{"compound": "Ba2LaO6Sb", "space_group": "P4/mmm", "system": "on the lattice of Ba2TlSbO6", "method": "r2SCAN-L", "computed band gap [eV]": 0.00}
{"compound": "NaHCl2", "space_group": "Pnnm", "method": "GW (G0W0 from PBEsol)", "computed smallest direct gap [eV]": 8.289}
{"compound": "Ba2OS3Sn", "space_group": "Immm", "method": "SevenNet-0+D3(BJ) (machine-learned potential)", "shear modulus (Hill average) [GPa]": 23.87, "Young's modulus (Hill average) [GPa]": 62.35, "Poisson's ratio (Hill average)": 0.306, "longitudinal speed of sound in a polycrystal [km/s]": 4.156, "transverse speed of sound in a polycrystal [km/s]": 2.197, "elastic Debye temperature [K]": 252.6}
{"compound": "Al4CoIrRh", "space_group": "Amm2", "system": "+1% biaxial strain in the (001) plane", "method": "DFT (PBEsol)", "density of states within about 0.2 eV of the Fermi level [states/eV per atom]": 0.446, "energy relative to the unstrained cell [meV/atom]": 3.044, "mean in-plane stress, positive in tension [GPa]": 3.357}
{"compound": "Cr3Te4", "space_group": "R-3", "method": "HISS", "volume [Å³ per atom]": 22.4}
{"compound": "Nb5Te2", "space_group": "I4/mmm", "method": "DFT-LDA", "density of states within about 0.2 eV of the Fermi level [states/eV per atom]": 0.854}
{"compound": "Cu3Au-type Ni3Sn", "method": "TM", "density of states within about 0.2 eV of the Fermi level [states/eV per atom]": 0.695, "mean Fermi velocity [10⁵ m/s]": 1.475}
{"compound": "SnZnS2", "space_group": "P3m1", "method": "rev-vdW-DF2", "shear modulus (Hill average) [GPa]": 17.00, "Young's modulus (Hill average) [GPa]": 43.46, "elastic constant C11 [GPa]": 78.63, "elastic constant C12 [GPa]": 34.49, "elastic constant C13 [GPa]": 11.61, "elastic constant C33 [GPa]": 43.14}
{"compound": "Sc2Se2Te", "space_group": "Immm", "system": "+1% biaxial strain in the (001) plane", "method": "SCAN+rVV10", "volume [Å³ per atom]": 27.1}
{"compound": "HgB4O7", "space_group": "Cmcm", "method": "DFT (PBEsol)", "static permittivity": 9.6}
{"compound": "Ca2Cu2InLaSe6", "space_group": "Pm", "method": "SevenNet-l3i5 (machine-learned potential)", "volume [Å³ per atom]": 25.1}
{"compound": "LaLu2O7Ta", "space_group": "Cmcm", "method": "r2SCAN0", "onset of strong absorption (10 per μm) [eV]": 6.966, "reflectance at 589 nm [%]": 10.59, "refractive index at 589 nm": 1.965, "extinction coefficient at 589 nm": 0.000, "refractive index at 193 nm": 2.406, "extinction coefficient at 193 nm": 0.003}
{"compound": "Ba2HfO4", "space_group": "I4/mmm", "system": "at 15 GPa", "method": "DFT (PBEsol)", "volume [Å³ per atom]": 15.0}
{"compound": "AgAuS", "space_group": "Ima2", "method": "r2SCAN+D3(BJ)", "energy of formation [eV per atom]": -0.07}
{"compound": "Co11Si5", "space_group": "Pm-3m", "method": "r2SCAN+rVV10", "density of states within about 0.4 eV of the Fermi level [states/eV per atom]": 0.539, "spin polarisation near the Fermi level [%]": -34.13, "largest spin moment on one atom [μB]": 1.749}
{"compound": "CdMgS4Zn2", "space_group": "I-42m", "system": "+2.25% biaxial strain in the (001) plane, other dimensions held", "method": "HSE06 hybrid DFT", "computed smallest direct gap [eV]": 2.996, "hole mass (harmonic mean over directions) [m_e]": 0.478, "energy relative to the unstrained cell [meV/atom]": 8.804, "mean in-plane stress, positive in tension [GPa]": 2.901}
{"compound": "HfTi2Pd4Sb4", "space_group": "Ama2", "method": "HSE06 hybrid DFT", "energy of formation [eV per atom]": -0.79}
{"compound": "Ca2Ir3Sn", "space_group": "R-3m", "method": "rMS-RPBEl", "volume [Å³ per atom]": 19.3}
{"compound": "Al4CO4", "space_group": "Cmc2_1", "system": "+1% uniaxial strain along [100], other dimensions held", "method": "HSE06+BSE", "median energy of the optical transitions [eV]": 8.446}
{"compound": "CdCu2GeSe2Te2", "space_group": "C2", "system": "-0.8% biaxial strain in the (010) plane", "method": "GAM", "computed band gap [eV]": 0.00}
{"compound": "Ag3Al4", "space_group": "R-3m", "method": "r2SCAN-L", "remark": "doubtful: the k-mesh, or the interpolation on it, may be too coarse", "density of states within about 0.2 eV of the Fermi level [states/eV per atom]": 0.331}
{"compound": "Sc4P2SbAsO16", "space_group": "Immm", "system": "-1.2% uniaxial strain along [010]", "method": "SevenNet-l3i5 (machine-learned potential)", "volume [Å³ per atom]": 10.5}
{"compound": "Ga5N6Sc", "space_group": "Pmm2", "system": "on the lattice of Ga5AlN6", "method": "r2SCAN meta-GGA", "mean distance to the nearest neighbour [Å]": 1.926, "mean distance from the Sc site to its 4 nearest neighbours [Å]": 2.039}
{"compound": "Ir2MnTa", "space_group": "Pmmm", "system": "+0.75% biaxial strain in the (001) plane", "method": "r2SCAN meta-GGA", "remark": "not the ground state", "net moment [μB per atom]": 0.11}
{"compound": "Co3FeMnNi3", "space_group": "P4mm", "method": "DFT (PBEsol)", "volume [Å³ per atom]": 10.6}
{"compound": "Fe6NSc2", "space_group": "P4/mmm", "system": "on the lattice of Fe6Ga2N", "method": "HSE06 hybrid DFT", "largest spin moment on one atom [μB]": 2.513}
{"compound": "NiPd2Sn", "space_group": "P4/mmm", "method": "DFT-LDA", "mean Fermi velocity [10⁵ m/s]": 1.730}
{"compound": "Au4Pt4Zr", "space_group": "I4/mmm", "system": "+0.75% shear strain between [100] and [001]", "method": "r2SCAN meta-GGA", "mean distance to the nearest neighbour [Å]": 2.827, "shortest distance from Au to its first shell of neighbours [Å]": 2.838, "longest distance from Au to its first shell of neighbours [Å]": 2.897}
{"compound": "Cl3CsGa", "space_group": "Pm-3m", "method": "r2SCAN meta-GGA", "density of states within about 0.2 eV of the Fermi level [states/eV per atom]": 0.166}
{"compound": "Co3Ni2Cu2", "space_group": "R3m", "system": "at 6 GPa", "method": "DFT (PBEsol)", "density of states within about 0.2 eV of the Fermi level [states/eV per atom]": 0.892, "spin polarisation near the Fermi level [%]": -63.13, "largest spin moment on one atom [μB]": 1.589}
{"compound": "PbSSnTe", "space_group": "P2/m", "method": "PET-OMAD-S (machine-learned potential)", "lowest optical phonon at the zone centre (negative if imaginary) [cm⁻¹]": -58.77}
{"compound": "NbPt2W", "space_group": "Cmmm", "method": "SevenNet-l3i5 (machine-learned potential)", "energy of formation [eV per atom]": -0.42}